Q: What does r2SCAN+rVV10 give for SrMn$_{2}$Sb$_{2}$ (#164)?
A: The Mn-projected spin moment magnitude from a calculation with spin-orbit coupling is 4.24 Bohr magnetons.

Q: What does r2SCAN+U give for Ni$_{3}$Cr$_{2}$Sb(PO$_{4}$)$_{6}$ (#146)?
A: The Cr-projected spin moment magnitude from a calculation with spin-orbit coupling is 2.50 Bohr magnetons and the spin contribution to the total magnetic moment with SOC is 11.00 μB per formula unit.

Task: estimate the r2SCAN+U+rVV10 result for Sr$_{2}$PbMnBr$_{8}$ (#10).
Answer: Mn-projected spin moment magnitude from a calculation with spin-orbit coupling 4.58 Bohr magnetons

Task: estimate the r2SCAN result for AgHfTeO$_{6}$ (#15).
Answer: Ag-projected spin moment magnitude from a calculation with spin-orbit coupling 0.47 Bohr magnetons

Q: What does r2SCAN+U give for TlAlVF6 (Imma)?
A: The V-projected spin moment magnitude from a calculation with spin-orbit coupling is 2.26 Bohr magnetons.

Task: estimate the r2SCAN+U result for NiTeO$_{4}$ (#74).
Answer: Ni-projected spin moment magnitude from a calculation with spin-orbit coupling 1.69 Bohr magnetons

Q: What does r2SCAN+rVV10 give for AgMn$_{2}$InTe$_{4}$ (#121)?
A: The Mn-projected spin moment magnitude from a calculation with spin-orbit coupling is 4.32 Bohr magnetons.

Q: What does r2SCAN give for CoNi$_{2}$Pt$_{9}$ (#123)?
A: The Co-projected spin moment magnitude from a calculation with spin-orbit coupling is 2.29 Bohr magnetons, the Ni-projected spin moment magnitude from a calculation with spin-orbit coupling is 0.98 Bohr magnetons, the Pt-projected spin moment magnitude from a calculation with spin-orbit coupling is 0.23 Bohr magnetons and the spin contribution to the total magnetic moment with SOC is 6.06 μB per formula unit.

Q: What does r2SCAN give for LaNpN$_{3}$ (#62)?
A: The Np-projected spin moment magnitude from a calculation with spin-orbit coupling is 1.05 Bohr magnetons.

Q: What does r2SCAN+U give for CsRb2UCl6 (P21/c)?
A: The U-projected spin moment magnitude from a calculation with spin-orbit coupling is 2.61 Bohr magnetons and the spin contribution to the total magnetic moment with SOC is 2.90 μB per formula unit.

Task: estimate the r2SCAN+U result for Na$_{2}$TlCeI$_{6}$ (#146).
Answer: Ce-projected spin moment magnitude from a calculation with spin-orbit coupling 1.02 Bohr magnetons and spin contribution to the total magnetic moment with SOC 0.99 μB per formula unit

Q: What does r2SCAN+rVV10 give for YIn2PuSe4 (P2/m)?
A: The Pu-projected spin moment magnitude from a calculation with spin-orbit coupling is 4.66 Bohr magnetons.

Task: estimate the r2SCAN result for AmPt (#63).
Answer: Am-projected spin moment magnitude from a calculation with spin-orbit coupling 6.04 Bohr magnetons and spin contribution to the total magnetic moment with SOC 6.51 μB per formula unit

Task: estimate the r2SCAN result for Tl$_{2}$CuPdCl$_{6}$ (#139).
Answer: Pd-projected spin moment magnitude from a calculation with spin-orbit coupling 0.40 Bohr magnetons and spin contribution to the total magnetic moment with SOC 0.54 μB per formula unit

Task: estimate the r2SCAN+U result for MnTi$_{3}$Sn$_{2}$(PO$_{4}$)$_{6}$ (#146).
Answer: Mn-projected spin moment magnitude from a calculation with spin-orbit coupling 4.17 Bohr magnetons and spin contribution to the total magnetic moment with SOC 5.00 μB per formula unit

Q: What does r2SCAN give for Sc$_{3}$CoRu$_{2}$Sn$_{3}$ (#189)?
A: The Co-projected spin moment magnitude from a calculation with spin-orbit coupling is 0.97 Bohr magnetons and the spin contribution to the total magnetic moment with SOC is 1.12 μB per formula unit.